Formula	System	Theory	Shortest Sc–Mo interatomic distance involving the solute [Å]	Bader charge of the scandium solute [e]	Sc solute Voronoi volume [Å³]
Sc solute at the Σ9(114)[1-10] STGB in bcc Mo	site of lowest segregation energy, one solute atom per 0.84 nm²	r2SCAN	2.81	1.53	20.3